* the reaction MoO2* → MoO* + O* on Mo(110) precovered with 10.7 O per nm², 1.12 nm² cell: rev-vdW-DF2 (remark: this method puts whole depositions too far uphill; the layer rearranges into a higher form than its reference, and a lower one may exist; an adsorbed state may be short-lived; the layer has a lower arrangement that the search missed) reaction energy with each species adsorbed separately -0.67 eV
* reaction Ru(acac)* → Ru(CH3C(O)CHC(CH2)O)* + H* on Ru(0001), acac: acetylacetonate: RPBE//rev-vdW-DF2 (remark: this method puts whole depositions too far uphill) reaction energy with each species adsorbed separately 0.11 eV